DFT results

With r²SCAN, we obtain for CoSi<sub>4</sub> (101) (I4/mmm, #139) (spin polarization neglected) a work function of 4.78 eV.